DFT results

* CsHf2(AsO4)3 (R-3c): DFT-r2SCAN r2SCAN gap without the coupling 5.27 eV